Simulation summary

ordered SrAgP0.5Sb0.5 in #187, +3% biaxial strain parallel to (10-10) / HSE12s+SOC / energy relative to the unstrained structure: 12.65 meV per atom / mean in-plane stress (negative in compression): 2.440 GPa
Ca2AgCuS2F2 in #115 / r2SCAN / average electron effective mass: 0.38 m₀
CuAg5As2S8 in #5, at 2 GPa / SevenNet-0 (machine-learned potential) / atomic volume: 22 Å³ per atom
HfMn2As2 in I4/mmm, +0.5% biaxial strain in the (110) plane / r2SCAN / atomic volume: 15 Å³ per atom
Ti5Pb in #65 / PBEsol / DOS near EF (about ±0.2 eV): 1.265 states/eV per atom / polycrystalline shear modulus in the Voigt-Reuss-Hill approximation: 48.53 GPa / E_VRH: 127.5 GPa / Poisson's ratio (Voigt–Reuss–Hill average): 0.314 / longitudinal acoustic velocity (polycrystalline average): 5.054 km/s / transverse wave speed cT in a polycrystalline solid: 2.634 km/s
AlSb in F-43m / r2SCAN / polycrystalline shear modulus in the Voigt-Reuss-Hill approximation: 32.36 GPa / E_VRH: 81.38 GPa / C11: 86.16 GPa / C12: 40.80 GPa / C44: 41.06 GPa; vs experiment: shear modulus = 31.1 GPa (zincblende, isotropic polycrystal average), Young's modulus = 83 GPa (polycrystal, 298 K), C11 = 89.39 GPa (sphalerite, 300 K, ultrasonic wave propagation), C12 = 43.41 GPa (single crystal, 298 K), C44 = 41.55 GPa (sphalerite, 300 K, ultrasonic wave propagation)
PbCd4Se5 in #82 / HSE06 / calculated smallest direct gap: 2.427 eV
Na2O in #227, -2% biaxial strain parallel to (111) / PBEsol / energy relative to the unstrained structure: 1.867 meV per atom / mean in-plane stress (negative in compression): -0.360 GPa
BiIn2FeO6 in R3 / HSE06 (remark: not the ground state) / C44: 58.33 GPa / largest single-site spin moment (m_max): 4.169 μ_B / Poisson's ratio (Voigt–Reuss–Hill average): 0.344 / longitudinal acoustic velocity (polycrystalline average): 5.696 km/s / transverse wave speed cT in a polycrystalline solid: 2.776 km/s / elastic-constant Debye temperature TD: 396.1 K
As2O3 in P63mc, at 12 GPa / HSE06 / threshold energy for strong absorption (10 per micrometer): 3.309 eV / reflectance R at λ = 589 nm: 25.14 % / refractive index at 589 nm: 3.012 / extinction coefficient k at 589 nm: 0.000 / refractive index at 193 nm: 2.781 / extinction coefficient k at 193 nm: 1.814; vs experiment: As2O3 (arsenolite, Fd-3m) at ambient pressure: refractive index = 1.754 (at 589 nm)
ordered In0.5Al3.5NP3 in #25 / LDA (remark: doubtful: it includes the strain energy of another functional's geometry) / ΔEf: -0.6 eV per atom
RbAlAsH in #186 / HSEsol / average electron effective mass: 0.39 m₀